compound, space group, case, theory, remark, result
MoNbSeTe3, P3m1, -3% (0001) biaxial strain, optB86b-vdW, "doubtful: a missing or small moment may come from starting with too little spin, or none", maximum local spin moment 0.005 μ_B
Ag3Zr6TiHf2, Cmmm, +3% (001) biaxial strain, DFT (r2SCAN), -, maximum first-shell bond length around titanium 3.226 Å; strain perpendicular to the (001) plane -3.996 %
Ni4HgSb, C2/m, -, SOGGA11, -, "near-Fermi-level density of states (DOS, window half-width ≈ 0.2 eV) 0.906 states/eV per atom"
CuMo2B2, Immm, -, MACE-MPA-0 (machine-learned potential), -, volume 10.6 Å3/atom